Computed values

With DFT-r2SCAN, we obtain for In4Ga4Al4P11N [Fmm2] a formation enthalpy of -0.51 eV per atom.

Calculations on a neutral Nb-on-Fe antisite in Nb5Fe4Si4 [I4/m] (26-atom cell) with TM yield a density of states within about 0.4 eV of the Fermi energy of 0.648 states/eV per atom.